Simulation summary

Nd2Ni2Ga [Immm]
functional: SevenNet-l3i5 (machine-learned potential)
formation energy: -0.49 eV per atom

Au2SnSb [R-3m]
functional: HSE06 hybrid DFT
formation energy: -0.01 eV per atom